DFT results

[r2SCAN+U] MgZn2Cr3O8 (R-3m): reflectance (450 nm) = 15 %, reflectance (550 nm) = 13 %, reflectance (633 nm) = 12 %, reflectance (650 nm) = 12 %